{"formula": "divanadium nitride", "sg": "P-31m", "case": "Ge dissolved, chemical potentials bounded by the elemental phases or spontaneous vacancy formation, competing compounds not considered", "xc": "r²SCAN", "remark": "this method missed its lab check; this route is in doubt", "equilibrium activation energy of diffusion by V vacancies, from its most stable site (V-rich) [eV]": 5.52, "equilibrium activation energy of diffusion by V vacancies, from its most stable site (N-rich) [eV]": 3.27}